Ti6Nb3NiPd2 in Cmmm was studied in HSEsol, where its density of states N(E) averaged over approximately E<sub>F</sub> ± 0.4 eV equals 0.728 states/eV per atom and its energy relative to the composition-weighted average of Ti<sub>2</sub>NbPd and Ti<sub>2</sub>NbNi in their P4/mmm forms equals 9.357 meV per atom.

cubic double perovskite Ba<sub>2</sub>O<sub>6</sub>WZn was studied in rev-vdW-DF2, where its calculated minimum direct band gap equals 3.207 eV.